Simulation summary

Fe9Co2Ni (#123) | r²SCAN | magnetic moment: 2.42 μB per atom
MgCuAgI4 (#39) | PBEsol | hole conductivity effective mass (directional harmonic mean): 0.751 m0 | ΔE vs. I-4 order: 1.937 meV/atom